crystal & space group & system & functional & remark & result \\
\hline
amorphous InGaZnO4 surface with 6.9 OH groups per nm² & - & band of the bend of OH bonded to In and Zn (the higher in wavenumber of 2 such; one mode per cell), A_cell = 1.2 nm² & rev-vdW-DF2 & such values missed their lab check in r2SCAN+rVV10; one small patch, and a learned potential made the glass & ν̃_harm 894 cm^-1 \\
monoclinic YAl3N4 & #8 & W_{Y} center, atomically ordered alloy & r2SCAN meta-GGA & the spin is unsure & m_loc(W), q = 0, PAW-sphere projection 0.80 μ_B \\
alpha-Si3N4 & P31c & interstitial Ta & r2SCAN with HSE06 band edges & a lower state may be missing; a charge may not be stable; the carriers may be the host's own & most positive stable charge state 4 e \\
S_Ir in IrAl(110) (Al/Ir-terminated, site depth 0.3 Å) & - & S displaced from the lattice site after relaxation & r2SCAN+rVV10 on rescaled rev-vdW-DF2 geometries & the same calculation in rev-vdW-DF2 missed its lab check on pure metals; metastable, as the impurity lies lower away from the site & S_Ir defect formation energy with chemical potentials from gas-phase H2S minus H2 for S and the elemental solid for Ir 0.08 eV; energy of segregation from the corresponding site 4.4 Å deep to this site (negative if favorable) -4.17 eV \\
surface reaction CH3NH_ads → CH2NH_ads + H_ads on single-crystal Mo(321) & - & - & rev-vdW-DF2 & this method missed its lab check & intrinsic activation energy of the surface step, from the adsorbed reactant 0.50 eV \\
Al(CH2CHCH2)(C2H5) adsorbed on Al/Co-terminated CoAl(110) & - & - & rev-vdW-DF2 & - & Bader net charge Q_ads 0.37 e; ΔΦ_ads at an area of 0.91 nm² per adsorbate -0.76 eV; top harmonic vibrational frequency of the adsorbed species 3048 cm^-1 \\
clean Si(001)-2×1 & - & band of the Si-B stretch of BH2 bonded to Si (mixed with the motion of the slab's own bonds; one mode per cell) at the reacting site after the step BH3(g) → BH2* + H* (at the two atoms of one dimer (bare Si and bare Si)), 2.4 nm² cell & rev-vdW-DF2 & the product may have lower forms & ν̃_harm 680 cm^-1 \\
P42/nmc-phase Hf0.5Zr0.5O2 whose cation sites are 6.25% Gd and whose O sites are 1.56% vacant, the vacancies compensating the dopant & - & Hf15Zr15Gd2O63 SQS supercell, one configuration, matched to the polar phase's (111) plane at +3% biaxial strain, own lowest-energy orientation & GGA-PBEsol & the same calculation in r2SCAN+rVV10 missed its lab check; the tetragonal cell is distorted, and is tetragonal only on average & mean static dielectric constant at fixed strain 34.1; static ε^S33 in the film frame, fourfold axis at ~55° to the film normal 24.9; lowest principal static dielectric constant at constant strain 23.7; intermediate principal static dielectric constant (strain-clamped) 28.7; largest principal static relative permittivity ε^S 49.9 \\
isolated Cl⁰–Sb⁰ atom pair & - & lowest-lying state found, unrestricted orbitals & scalar-relativistic r2SCAN & - & N↑ − N↓ at 0.25 Å separation 0.00; N↑ − N↓ at 0.3 Å separation 0.00; N↑ − N↓ at 0.35 Å separation 0.00; N↑ − N↓ at 0.4 Å separation 0.00; N↑ − N↓ at 0.45 Å separation 2; N↑ − N↓ at 0.5 Å separation 4 \\
tetragonal tungsten disilicide & #139 & interstitial Ni diffusion & optB86b-vdW on r2SCAN geometries & not checked against measurements; a lower path may be missing & in-plane migration barrier, (001) plane 3.77 eV; Em (3D), upper bound 3.89 eV \\
an isolated pair of neutral Cu and Nb atoms & - & lowest electronic state found, classical scattering by the repulsive part of the potential, Nb striking Cu at rest, by laboratory energy & scalar-relativistic r2SCAN & not checked against measurements & Sn(E = 246 eV) 456 eV Å²; Sn(E = 739 eV) 866 eV Å²; Sn(E = 2462 eV) 1640 eV Å²; Sn(E = 7386 eV) 2640 eV Å² \\
polar Pca2₁ phase of Hf0.5Zr0.5O2 with 3.12 cat.% Ba and compensating vacancies on 1.56% of O sites & - & film orientation (111), biaxial strain -1%, alloy model: one Zr16Hf15BaO63 SQS, domain state: single, tensor axes: 1 = long axis, 3 = P direction from the fluorite reference & DFT-LDA & not checked against measurements & piezoelectric modulus d33,f of a laterally clamped film along the surface normal -2.89 pm/V \\
gas-phase ligand exchange InCp + AlCl3 → InCl + AlCpCl2 & - & - & ωB97X-D3(BJ) & - & first reactant's reacting In–C bond length 2.59 Å; first-reactant Mayer bond order for the In–C bond that undergoes reaction 1.35; In partial charge in the first reactant (Hirshfeld scheme) 0.23 e; internuclear distance of the reacting Al–Cl bond in the second reactant 2.07 Å; Mayer bond order in reactant 2 of the Al–Cl bond involved in the reaction 1.27; q(Al) (Hirshfeld, second reactant) 0.54 e \\
gaseous BCl2(OSiMe3) & - & name: dichloro(trimethylsiloxy)borane & binary-encounter-Bethe (BEB) theory on Hartree-Fock orbitals with an ωB97M-V threshold & not checked against measurements & 12 eV total electron ionisation (EI) cross-section 0.281 Å²; 15 eV total electron ionisation (EI) cross-section 1.78 Å²; 20 eV total electron ionisation (EI) cross-section 6.36 Å²; 30 eV total electron ionisation (EI) cross-section 13.1 Å²; 50 eV total electron ionisation (EI) cross-section 18.8 Å²; 70 eV total electron ionisation (EI) cross-section 20.1 Å² \\
gas-phase reaction Nb(NtBu)(NH2)3 → Nb(NtBu)(NH2)2 + NH2 & - & - & CCSD(T)//PBE0-D3(BJ) & not checked against measurements & bond dissociation enthalpy at 298 K 389.8 kJ/mol \\
amorphous Ga2O3 & - & Ga atom (bonded to 4 O; 2.84 Å from the defect) at an O vacancy holding two H (charge +2; as one H on metal and a hydroxyl; the missing O was bonded to 4 Ga; nearest metals Ga at 1.8 Å, Ga at 2.1 Å, Ga at 2.2 Å, Ga at 2.4 Å and Ga at 3.3 Å) & r2SCAN meta-GGA & such values missed their lab check; a learned potential made the glass & C_Q (e²qQ/h) of ⁷¹Ga -18.3 MHz; asymmetry parameter η of the electric field gradient tensor 0.65 \\
α-cristobalite SiO2(101) (4.9 single silanols per nm²) with adsorbed Ga2Cl6 & - & associative (non-dissociative) adsorption at 0.61 nm⁻² & RPBE-D3//r2SCAN+rVV10 & the same calculation in r2SCAN+rVV10 missed its lab check; partly dissociated, with a bond stretched by over 18% & ΔE_ads (negative means binding) -0.90 eV \\
an isolated pair of neutral S and Ar atoms & - & lowest electronic state found, relative to the separate atoms & scalar-relativistic Hartree-Fock & not checked against measurements & interatomic potential at 0.45 Å 945.1 eV; interatomic potential at 0.5 Å 709.7 eV; interatomic potential at 0.6 Å 433.0 eV; interatomic potential at 0.7 Å 285.9 eV; interatomic potential at 0.8 Å 195.5 eV; interatomic potential at 0.9 Å 132.4 eV \\
HfO2 in the tetragonal P42/nmc phase & - & under no external stress & DFT-LDA & the same calculation in r2SCAN+rVV10 missed its lab check & energy above the polar orthorhombic phase (Pca2_1) 68.3 meV per formula unit \\
Gd impurity replacing Hf at the 180° DW on (100) in the polar o-phase (Pca2_1) of Hf0.5Zr0.5O2 & - & with the tetragonal pattern reversed and the polar layers in register, cations ordered in planes that alternate along c, charge -1, defect at (0, 0, 0) of the non-polar parent's cell, one defect per 51 Å² of wall & r2SCAN+rVV10 & - & d_min(Gd) at the lowest-energy domain-wall site 2.17 Å; Bader partial charge of the gadolinium atom at its most favorable site at the domain wall 2.20 e; d_min(Gd) in the preferred domain 2.17 Å; Bader charge of Gd in its preferred domain 2.20 e \\
CHCNH* fragmentation step giving CNH* + CH* on an Rh(111) slab & - & - & RPBE//rev-vdW-DF2 & not checked against measurements & reaction energy at infinite separation of the adsorbed species -0.62 eV \\
diffusion of the Ni vacancy along the Σ5 (210)[001] symmetric tilt grain boundary in fluorite NiSi2 & - & - & r2SCAN meta-GGA & not checked against measurements & segregation energy referenced to the identical defect in bulk NiSi2 (negative values favor segregation) -1.29 eV \\
the first transition state in the aqueous cleavage of the Si-O bond of SiF3-OSi(OSiH3)3 (a cluster model of SiO2) by acid hydrolysis with H3O⁺ & - & 3 further explicit waters, etchant at 1 mol/L, associative path; at this point: Si-O forms & B3LYP-D4/C-PCM & - & silicon–oxygen separation along the bond to the leaving group 1.603 Å; magnitude of the imaginary vibrational frequency 147 cm^-1; d(Si–O) of the forming bond 2.261 Å; entering group–reaction centre–leaving group angle 81 ° \\
a-SiN:H with 20 at.% H (Si44N62H26 model) & - & one CO2 molecule, most stable site in a single supercell, center 2.26 Å from the nearest unperturbed host atom, shortest guest–host distance d(O–H) = 2.23 Å & r2SCAN on r2SCAN+rVV10 geometries & not checked against measurements; the glass is a bond-switching model; for the intact gas, which may also react with the glass & E_sol (vs. free gas, < 0 if bound) -0.33 eV \\
a shorted capacitor of wurtzite AlN (0001) between Ti-ended TiN(111) electrodes & - & 16 cation planes thick, rock-salt TiN strained to fit the film, abrupt single-domain model, planes counted from the interface that the polarization points away from & r2SCAN+rVV10 & not checked against measurements & out-of-plane polar cation–anion displacement in cation layer 7 0.59 Å; out-of-plane polar cation–anion displacement in cation layer 8 0.59 Å; out-of-plane polar cation–anion displacement in cation layer 9 0.59 Å; out-of-plane polar cation–anion displacement in cation layer 10 0.59 Å; out-of-plane polar cation–anion displacement in cation layer 11 0.59 Å; out-of-plane polar cation–anion displacement in cation layer 12 0.59 Å \\
tetragonal Lu2Pd2Pb & #127 & crystal structure from r2SCAN & PBEsol + Boltzmann transport with a constant mean free path & the same calculation in r2SCAN missed its lab check & ordinary Hall effect (OHE) coefficient in a weak a-axis magnetic field at 295 K (negative for electrons) 0.336 ×10⁻¹⁰ m³/C; initial slope dρ_H/dB of the ordinary Hall resistivity at 295 K for B ∥ c (negative if electron-like) 0.449 ×10⁻¹⁰ m³/C; directional mean of the ordinary Hall coefficient for ωcτ ≪ 1 at 295 K (RH < 0 for electrons) 0.373 ×10⁻¹⁰ m³/C \\
I⁻ formation from gas-phase BeI by electron attachment with loss of atomic Be & - & - & CCSD(T)//ωB97X-D3(BJ) & not checked against measurements & thermochemical threshold at 0 K -0.77 eV \\
bond scission of adsorbed CH2OH that gives CH2* and OH* on the Al-terminated (110) surface of Al3Ti & - & - & rev-vdW-DF2 & this method missed its lab check & intrinsic activation energy of the surface step, from the adsorbed reactant 0.57 eV \\
InAs:Sn (F-43m, N_Sn = 2.8×10²⁰ cm⁻³, 1.56% of In sites) & - & periodic dopant array, charge state q = 0, cell fixed to the undoped r2SCAN+rVV10 lattice, no SOC & r2SCAN meta-GGA & the same calculation in HSE06 missed its lab check & calculated doping-induced band gap change between the host-like band edges -0.032 eV \\
cubic titanium nitride & #225 & interstitial H diffusion, excl. tunneling effects & r2SCAN+rVV10 + harmonic transition-state theory on rescaled r2SCAN geometries and vibrations & not checked against measurements & log10 of the diffusion coefficient in m²/s at 100 °C -11.8; log10 of the diffusion coefficient in m²/s at 400 °C -9.3; log10 of the diffusion coefficient in m²/s at 800 °C -8.2; apparent activation energy of the diffusion coefficient at 400 °C 0.41 eV; log₁₀[D₀/(m² s⁻¹)] at 400 °C -6.3 \\
additional N atom in a-TaN & - & mean of per-cell values, not corrected for tunneling & r2SCAN + harmonic transition-state theory & not checked against measurements; the glass itself settled at a site, which makes this unsure; a most stable site has a host atom moved to another place, and a lower one may have been missed; exchange with the host's own atoms wasn't searched, and may be easier; for H in metallic glasses such barriers are mostly above the measured ones; a learned potential made the glass; may be off by several orders of magnitude & log10 of the diffusion coefficient in m²/s at 25 °C -59.0; log10 of the diffusion coefficient in m²/s at 100 °C -48.4; log10 of the diffusion coefficient in m²/s at 400 °C -29.7 \\
TiCl4 on the clean wurtzite ZnO(10-10) surface & - & associative (non-dissociative) adsorption at 0.75 nm⁻² & HSE06-D3//r2SCAN+rVV10 & not checked against measurements; at best metastable, as a reacted form is lower in r2SCAN+rVV10 & ΔE_ads (negative means binding) -3.50 eV \\